DFT (PBEsol) run on CuAu-ordered Al0.5Ga0.5N finished: ΔE_mix vs. F-43m GaN and F-43m AlN = 1.476 meV/atom